Within r2SCAN meta-GGA, the recoil ejection of Al from the surface of pristine Al(110) after an uptake of 2.2 O atoms nm⁻² (Al pushed directly away from the surface along its normal, 6 Al-Al and 2 Al-O bonds holding it, 1.29 Å beneath the uppermost atom, 0.90 nm² cell at 0 K) is found to have an average Al-Al bond length to the surface before the kick of 2.78 Å, a mean d_Al-O to the surface prior to the kick of 1.89 Å, a pre-kick Bader charge of the kicked Al of 1.41 e, an avg. Bader charge (bonded Al neighbors, pre-kick) of 0.33 e and an avg. Bader charge (bonded O neighbors, pre-kick) of -1.77 e.